First-principles data

crystal; system; method; remark; result
orthorhombic-phase Hf0.5Zr0.5O2 with TiN(111) top and bottom electrodes and 5.6 O atoms added per nm²; "Ti atom (bonded to 3 N at 2.06 to 2.14 Å, 1 C at 2.08 Å and 2 O at 2.14 to 2.23 Å; bonded to the added C; in the electrode's outer plane that the polarization points towards) at interstitial C (1.4 Å outside the electrode's outer plane that the polarization points towards) in a stack"; r²SCAN ΔSCF; "atoms' shifts narrowly missed their lab check; one small model of the interface; the oxide has a head-to-head domain wall; includes a wider rearrangement of the stack"; "Ti 2p3/2 core-electron binding energy (CEBE) from the Fermi level, with one-line calibration to experiment 454.81 eV; Ti 2p core-level shift relative to the mean binding energy inside the defect-free electrode -0.34 eV"
bare TiN(100); "surface Ti atom (bonded to H and 5 N; 0.1 Å below the adsorbate-free surface's top heavy atom; one of 2 alike) beside intact adsorbed Si2H6, coverage 0.86 per nm²"; RPBE ΔSCF on r²SCAN+rVV10 geometries; "its lab check passed, but had no case like this; its calibration, in a metal, may not carry over"; Ti 2p3/2 core-level binding energy (CLBE, Fermi-level reference, aligned to one measured peak) 454.80 eV
clean C54-TiSi2(001); "surface Ti atom (bonded to H and 8 Si, and to C and Ga of the adsorbate; 0.1 Å above the adsorbate-free surface's top heavy atom) beside intact adsorbed GaEt3, coverage 0.64 per nm²"; PBEsol ΔSCF on r²SCAN+rVV10 geometries; "its lab check passed, but had no case like this; the thin slab distorts; the surface is metastable, as it has a lower form; its calibration, in a metal, may not carry over; at best metastable, as a reacted form is lower"; Ti 2p3/2 core-level binding energy (CLBE, Fermi-level reference, aligned to one measured peak) 454.03 eV
α-cristobalite SiO2(101) surface with 4.9 single silanol groups per nm²; "Ti atom (in Cl3H2HfO3Ti; bonded to 2 O and 3 Cl) of the adsorbed product of the step Hf-O-H* + TiCl4 → Hf-O-TiCl3* + HCl (earlier: HfCl4 binds at O-H and loses Cl as HCl, then H2O replaces the grafted group's Cl with OH, releasing HCl (three times)), coverage 0.61 per nm²"; PBEsol ΔSCF on r²SCAN+rVV10 geometries; "its lab check passed, but had no case like this; its calibration, in a metal, may not carry over; the product may have lower forms; less sure for a transition metal in a compound"; titanium 2p3/2 ionisation energy referred to the adsorbate-free surface's vacuum level after calibration against a single measured line 463.50 eV